crystal  space group  functional  remark  energy of mixing from MoN and WN in the P63/mmc structure [meV/atom]
ordered Mo0.375W0.625N  C2/m, #12  r2SCAN+D3(BJ)-ATM  doubtful: it includes the strain energy of another functional's geometry  3.560
ordered Mo0.125W0.875N  Imm2, #44  r2SCAN+D3(BJ)-ATM  doubtful: it includes the strain energy of another functional's geometry  7.614